## spinel Mg2GeO4, under 2.5 GPa pressure
DD-RSH-CAM results
calculated band gap: 7.36 eV
lab value: Mg2GeO4 (spinel, Fd-3m): optical gap = 5.1 eV (film, spectroscopic ellipsometry)

## BaNiGe2 [Cmcm]
PBEsol results
formation energy: -0.51 eV per atom